Within r2SCAN with a full core hole, an O atom (neighbours Zn at 1.89 Å (which has 4 O), Zn at 1.91 Å (3 O), In at 2.07 Å (5 O); 2.46 Å from the defect) at an O vacancy (charge 0; the missing O was bonded to 1 In, 1 Ga and 1 Zn; nearest metals In at 1.4 Å, Ga at 1.6 Å, Zn at 2.3 Å, Zn at 2.8 Å and Zn at 3.0 Å) in InGaZnO4 (amorphous) (remark: such values missed their lab check; a learned potential made the glass) is found to have an oxygen K-edge absorption threshold shift ΔE relative to the same atom in the absence of the defect of 0.11 eV and an O K-edge XAS centroid shift vs. the same atom in the defect-free structure of -0.28 eV.